DFT-HSE06 run on ZrAg3 (P63/mmc) finished: formation energy from the elements = 0.1 eV atom⁻¹